First-principles data

When MgYPt$_{2}$ (space group Fm$\bar{3}$m) is calculated with SevenNet-l3i5 (machine-learned potential), the v$_{L}$ (polycrystal) is 3.523 km/s, the speed of sound (shear waves, polycrystal) is 0.990 km/s and the Debye characteristic temperature from elastic data is 125.5 K. When Ta$_{2}$W$_{2}$O$_{11}$ (space group R$\bar{3}$m) is calculated with HISS, the electron band mass is 0.70 mₑ. We ran DFT (PBEsol) on a Co$_\text{Pd}$ center in SrMgPdSi$_{2}$ (space group I$\bar{4}$m2) (1 in 5) and found that its density of electronic states g(E) within roughly 0.4 eV on either side of the Fermi level is 0.442 states/eV per atom, its spin polarization near the Fermi level is -5.24 %, its total spin magnetic moment of the cell is 0.399 μ_B and its largest local magnetic moment (spin contribution) is 0.329 μ_B. We ran DFT (PBEsol) on the (100) surface of GdCu2Ge2 (space group I4/mmm) (6.0 Å film) and found that its density of electronic states g(E) within roughly 0.2 eV on either side of the Fermi level is 0.966 states/eV per atom, its spin polarization near the Fermi level is -33.23 % and its largest local magnetic moment (spin contribution) is 7.033 μ_B. We ran HSE06+D3(BJ) on a Cl$_\text{S}$ center (site 6 of 6) in TaWS$_{3}$Se (space group Pm) (1 in 12) (remark: doubtful: the cells may differ in a second way, such as a distortion that only some of them made, so their differences needn't come from the stated change) and found that its density of electronic states g(E) within roughly 0.4 eV on either side of the Fermi level is 0.228 states/eV per atom. When a neutral N$_\text{i}$ center in Zr$_{4}$N$_{3}$ (space group I4/mmm) (35-atom cell) is calculated with hybrid DFT (HSE06), the density of electronic states g(E) within roughly 0.4 eV on either side of the Fermi level is 0.329 states/eV per atom. We ran r²SCAN+D3(BJ) on the (1 1 0) surface of Ba$_{2}$LaRhO$_{6}$ (space group Fm$\bar{3}$m) (12.0 Å film) and found that its electron work function is 3.87 eV. We ran hybrid DFT (HSE06) on the (010) surface of Pt3Pd2Ga (space group C2/m) (12.5 Å film) and found that its electron work function is 5.02 eV. We ran DFT (PBEsol) on a neutral V$_\text{In}$ center in AgIn$_{2}$Ga$_{9}$ (space group P4/mmm) (24-atom cell, from the pure elements) (remark: doubtful) and found that its defect formation energy is 0.46 eV. When CsTiSe2 (space group C2/c) is calculated with hybrid DFT (HSE06), the average nearest-neighbor distance around Se (CN = 2) is 2.455 Å. When a neutral In vacancy in InBi (space group Cmce) (32-atom cell) is calculated with hybrid DFT (HSE06), the density of electronic states g(E) within roughly 0.4 eV on either side of the Fermi level is 0.478 states/eV per atom. When Ta$_{2}$SnSe$_{4}$ (space group Imm2) is calculated with DFT (r2SCAN), the lattice parameter a is 3.454 Å, the lattice constant b is 16.00 Å, the c is 6.064 Å, the density is 7.892 g/cm3, the mean distance to the closest neighbouring atom is 2.631 Å and the shortest interatomic distance is 2.594 Å. We ran DFT (PBEsol) on a P$_\text{N}$ center (site 1 of 4) in Y$_{3}$Sc$_{5}$N$_{8}$ (space group C2/m) (1 in 16) and found that its calculated HOMO-LUMO energy gap ΔE$_{HL}$ is 0.000 eV. We ran AM05 on the (0 0 1) surface of scheelite rubidium perrhenate (9.7 Å film) and found that its calculated band gap is 4.24 eV. When LaGaGe (space group P3m1) is calculated with r²SCANh, the calculated HOMO-LUMO energy gap ΔE$_{HL}$ is 0.032 eV. When a neutral O$_\text{i}$ center in La$_{2}$Ni (space group C2/m) (30-atom cell) is calculated with DFT (PBEsol), the maximum host-atom displacement is 0.201 Å. We ran LDA+SOC on the (1 1 1) surface of L12 UIr$_{3}$ (9.2 Å film) and found that its electron work function is 4.58 eV. When Sb substituting for Ti in Ti2Ag (space group I4/mmm) (1 in 18) is calculated with DFT (PBEsol), the density of electronic states g(E) within roughly 0.4 eV on either side of the Fermi level is 0.831 states/eV per atom. When MoPt$_{2}$Se$_{2}$S$_{3}$Te (space group P1) is calculated with rev-vdW-DF2, the volume is 21.6 Å³ per atom. We ran HISS on an atomically thin sheet of YSiTe$_{3}$ (space group P$\bar{3}$1m) (1 layer) and found that its valence band maximum below the vacuum level is 6.47 eV. We ran DFT (r2SCAN) on InCuHfSe$_{3}$ (space group P2$_{1}$/m) and found that its formation energy from the elements is -0.93 eV/atom. We ran optB88-vdW on Zn substituting for Al (site 2 of 3) in La2Ir3CuAl4 (space group C222) (1 in 12) (remark: doubtful: it includes the strain energy of another functional's geometry) and found that its substitution energy E$_{sub}$ is 0.91 eV. We ran r²SCAN+rVV10+SOC on Zr$_{4}$Ag$_{3}$AuZn$_{8}$ (space group Imm2) (remark: doubtful: it includes the strain energy of another functional's geometry) and found that its mixing energy relative to ZrAuZn$_{2}$ and ZrAgZn$_{2}$ in the Cmcm structure is 1.591 meV atom⁻¹. We ran PBEsol+DMFT on a Ni$_\text{Mn}$ center in CuMn$_{4}$GaSe$_{8}$ (space group I$\bar{4}$m2) (1 in 8) and found that its largest persistent d-electron local moment in the paramagnet is 3.717 μ_B and its maximum short-time (τ = 0) d-shell moment is 3.873 μ_B.